First-principles data

[r²SCAN] sodium aluminum silicide NaAlSi (P4/nmm): length of lattice vector a = 4.107 Å, cell length c = 7.312 Å, ρ = 2.102 g/cm³, mean nearest-neighbour distance = 2.742 Å; vs measured: a = 4.122, c = 7.363 Å (anti-PbFCl type, single crystal, single-crystal XRD)